NiB2 (space group #59); DFT-PBE; density ρ: 5.55 g/cm^3; energy relative to competing phases: 186 meV/atom; cohesive energy: 5.73 eV per atom; DOS at the Fermi level: 0.35 per eV per atom
Mn4RhSb4 (space group #194); DFT-r2SCAN; density ρ: 7.33 g/cm^3; energy relative to competing phases: 73 meV/atom; cohesive energy: 3.42 eV per atom; DOS at the Fermi level: 0.40 per eV per atom
Fe3Co2RhSi2 (space group #115); DFT-r2SCAN; density ρ: 8.03 g/cm^3; energy relative to competing phases: 20 meV/atom; cohesive energy: 5.20 eV per atom; DOS at the Fermi level: 0.18 per eV per atom
Ba4Cu3ReO12 (space group #156); DFT-r2SCAN; density ρ: 6.91 g/cm^3; energy relative to competing phases: 63 meV/atom; cohesive energy: 5.01 eV per atom
ZnFeRuO4 (space group #74); r2SCAN+U; density ρ: 6.25 g/cm^3; energy relative to competing phases: 42 meV/atom; DOS at the Fermi level: 0.13 per eV per atom
CaFe2N3 (space group #36); DFT-r2SCAN; density ρ: 4.30 g/cm^3; cohesive energy: 4.74 eV per atom; DOS at the Fermi level: 0.337 per eV per atom
Cs3BaMg2Bi3 (space group #59); r2SCAN+rVV10; density ρ: 5.21 g/cm^3; energy relative to competing phases: 57 meV/atom; cohesive energy: 2.44 eV per atom
CaPtGe3 (space group #107); DFT-r2SCAN; density ρ: 7.60 g/cm^3; energy relative to competing phases: 38 meV/atom; cohesive energy: 4.47 eV per atom; DOS at the Fermi level: 0.28 per eV per atom